First-principles data

## rhombohedral In<sub>2</sub>Al<sub>5</sub>P<sub>3</sub>As<sub>4</sub> (R3m, no. 160), at 2 GPa
HSE06 hybrid DFT results
theoretical smallest direct gap: 1.965 eV

## tetragonal Ag<sub>2</sub>AlGaTe<sub>4</sub> (I-4, no. 82)
PBEsol+D3 results
theoretical smallest direct gap: 0.753 eV

## Hf3PtSe8 (P1)
TM results
theoretical smallest direct gap: 0.605 eV

## triclinic TiSOCl<sub>6</sub> (P-1, no. 2), -1% biaxial strain in the (001) plane
HSE06+D3(BJ) results
theoretical smallest direct gap: 3.726 eV

## orthorhombic Mg<sub>2</sub>Cd<sub>2</sub>ZnSe<sub>5</sub> (Imm2, no. 44), on the lattice of Mg2Cd2ZnS5
r2SCAN0 results
theoretical smallest direct gap: 3.871 eV
median energy of the optical transitions: 8.173 eV

## trigonal Hf<sub>2</sub>CN<sub>4</sub> (P-3m1, no. 164), +2% biaxial strain in the (0001) plane
r2SCAN0 results
theoretical smallest direct gap: 4.611 eV

## CS14 (R-3m), at 3 GPa
PBEsol+D3(BJ) results
theoretical smallest direct gap: 1.845 eV

## Ga2AlB2N5 (R3m)
sX-LDA results
theoretical smallest direct gap: 4.214 eV

## monoclinic SeOF<sub>2</sub> (P2<sub>1</sub>/m, no. 11)
GLLB-SC results
theoretical smallest direct gap: 6.982 eV

## hexagonal Fr<sub>2</sub>ZnCdAs<sub>2</sub> (P-6m2, no. 187)
HSEsol+SOC results
remark: doubtful: the gap is so narrow that the bands may be crossed or inverted
theoretical smallest direct gap: 0.063 eV

## Ca2Mg2SiGe (Pmc21)
HSE06 hybrid DFT results
theoretical smallest direct gap: 0.361 eV
median energy of the optical transitions: 2.726 eV

## AsNO2F6 (C2/m), at 1 GPa
DD-PBE0 results
theoretical smallest direct gap: 9.868 eV

## tetragonal Sc<sub>2</sub>NbVO<sub>8</sub> (I-4m2, no. 119)
DFT (PBEsol) results
theoretical smallest direct gap: 2.979 eV

## trigonal W<sub>2</sub>SSe<sub>2</sub>Te (P3m1, no. 156), +1.6% biaxial strain in the (0001) plane, other dimensions held
HSE06+D3 results
theoretical smallest direct gap: 1.041 eV
energy relative to the unstrained cell: 7.479 meV/atom
mean in-plane stress, positive in tension: 3.675 GPa

## orthorhombic ordered Sn<sub>0.25</sub>Ge<sub>0.125</sub>Si<sub>0.625</sub> (Imm2, no. 44)
HISS results
theoretical smallest direct gap: 0.784 eV

## HP1-SiS<sub>2</sub> (P2<sub>1</sub>/c, no. 14), -3.6% uniaxial strain along [001], other dimensions held
DFT-LDA results
theoretical smallest direct gap: 3.103 eV